Calculated properties

An Ag interstitial in baddeleyite-type hafnium(IV) oxide (charge 0, spin 1/2, about C1 symmetry, nucleus: Hf with 7 O at 2.06 to 2.27 Å and 1 Ag at 2.75 Å, 2.75 Å from the atom with the most spin) was studied in PBEsol on HSE06 geometries (remark: this charge is never the stable one), where its local spin population from Voronoi analysis equals 0.109 electrons.
a wurtzite Al₀.₆₇Sc₀.₃₃N(0001) capacitor with short-circuited Pt(111) electrodes (8 cation planes thick, ordered alloy with zigzag chains of the rarer cation, fcc Pt strained to fit the film, abrupt single-domain model, with Ti in place of the metal of the electrode's first plane at its top interface) was studied in LDA on r2SCAN+rVV10 geometries (remark: not checked against measurements; an electrode reconstructed; such voltages were far off in lab checks, mostly with the wrong sign), where its top-minus-bottom electron barrier asymmetry at D = 0, expressed as a voltage equals -1.12 V.
A free-standing (10-11) slab, 1.13 nm thick, of tantalum disilicide (space group P6₂22, no. 180) (29 atomic layers, both faces Si-terminated and cut 0.67 Å above the next Si layer) was studied in r2SCAN meta-GGA, where its density of states at the Fermi level equals 0.438 states/(eV atom).
A defect pair of a N atom occupying a S lattice site and a Ti atom occupying a Mo lattice site in 2H-moly disulfide (2H polytype, at the measured lattice, charge -1, Cs symmetry) was studied in HSE06 hybrid DFT, where its N-Ti bond distance at the defect site equals 1.955 angstrom.
Within rev-vdW-DF2 on r2SCAN+rVV10 geometries, the reaction Si-O + HCl → Si-Cl + H-O of one molecule with one Si-O bond in B-doped silica glass with B/Si = 4/15 (simulated as Si₃₀B₈O₇₂) (at one 1.62 Å bond picked for a low transition state, with the attacked Si bonded to 4 O, and the leaving O to 1 B and 1 Si at an angle of 136° to the bond) (remark: the same calculation in r2SCAN+rVV10 missed its lab check on reaction energies; the glass is a bond-switching model) is found to have an energy of reaction from the separated gas molecule and glass, negative when energetically favored of 0.01 eV.
Within HSE06 hybrid DFT, a defect pair of an Al atom occupying a Zr lattice site and a Ta atom occupying a Hf lattice site in hafnium zirconate (space group Pc, no. 7) (an ordered alloy, in its lowest form at each charge) (remark: not checked against measurements) is found to have a relaxation volume in charge state 0 of -6.2 Å^3, a strain derivative of the formation energy in charge state 0 under tensile biaxial strain in the (001) plane of 111 meV/% and a strain derivative of the defect formation energy under uniaxial tension along [100], charge state 0 of -19 meV/%.
Within rev-vdW-DF2//r2SCAN+rVV10, Ru(EtCp)2 adsorbed on fluorinated rutile TiO2(110), with 5.2 terminal F and 5.2 bridging F per nm² (coverage 0.87 per nm², intact) (remark: not checked against measurements; the gap nearly closes, so it's sensitive to the cell and method; depends on the slab's thickness; the surface is metastable, as it has a lower form) is found to have an adsorption energy (negative if bound) of -1.24 eV.
the (10-10) surface of GaN, capped with one NH₂ per top-layer Ga and one H per top-layer N, in which 2.0 NH₂ per nm² have been replaced by Br (0.99 nm² cell) was studied in r2SCAN+rVV10 (remark: from a provisional projection), where its ⟨ICOHP⟩ of Br–Ga bonds, added Br bound to 1 Ga equals -5.75 eV and its ICOBI bond index of the Br–Ga bonds, averaged over added Br with Ga coordination number 1 equals 0.79.